DFT results

We ran r2SCAN molecular dynamics on the recoil ejection of Mo from the surface of clean Mo(211) surface (Mo kicked along the outward surface normal with 9.333 eV, bonded by 12 Mo-Mo bonds, 1.05 Å beneath the topmost atom, 0.97 nm² supercell, T = 0 K, single trajectory) and found that its rise of the Mo (at 107.24 fs) is 3.52 Å, its rise of the Mo (at 132.96 fs) is 4.05 Å, its rise of the Mo (at 164.48 fs) is 4.58 Å, its rise of the Mo (at 200.41 fs) is 5.07 Å and its rise of the Mo (at 242.41 fs) is 5.56 Å.